Compound	System	Method	Remark	Result
zinc blende indium arsenide	Pb substitutional on In (Pb_In), defects of charge +1 at 1 × 10²⁰ cm⁻³, no scattering by free electrons or holes	HSE06 (partly with r2SCAN force constants) + T-matrix and Boltzmann transport	the same calculation in r2SCAN missed its lab check on dopants that give free carriers; the defect's scattering is probably a little low	mean phonon-defect scattering rate (0.5 THz) 0.042 ns⁻¹; mean phonon-defect scattering rate (1 THz) 1.5 ns⁻¹; mean phonon-defect scattering rate (1.5 THz) 33 ns⁻¹; mean phonon-defect scattering rate (2 THz) 17 ns⁻¹
a-InGaZnO (In:Ga:Zn = 1:3:6)	O atom (bonded to 1 Ga and 3 Zn at 1.87 to 2.06 Å), melt-quench model no. 7, without defects	r2SCAN with semicore states	such values missed their lab check; a learned potential made the glass	quadrupole coupling C_Q of ¹⁷O -2.33 MHz
amorphous Ga-Zn oxide (Ga:Zn = 1:5)	O atom (bonded to 4 Zn; 3.71 Å from the defect) at interstitial H (charge +1; as a hydroxyl; nearest metals Zn at 2.5 Å, Zn at 2.6 Å, Zn at 2.6 Å, Zn at 2.7 Å and Zn at 2.7 Å)	HSE06 on r2SCAN geometries	such values missed their lab check; a learned potential made the glass; includes a lasting rearrangement of the glass; the sign means little, as η is near 1	quadrupole coupling C_Q of ¹⁷O -1.57 MHz
baddeleyite (zirconia)	Os substitutional on Zr (Os_Zr), charge -1, spin 1/2, about C1 symmetry, nucleus: Os with 6 O at 2.01 to 2.21 Å, part of the defect and with the most spin	r2SCAN on HSE06 geometries	transition-metal guests' couplings missed their lab check; the orbital term is left out, and may be large; the isotropic part lacks core polarization; in a test radical the isotropic part was over 25% off the all-electron value	axial ¹⁸⁹Os hyperfine coupling b (A∥ = a + 2b) -55.1 MHz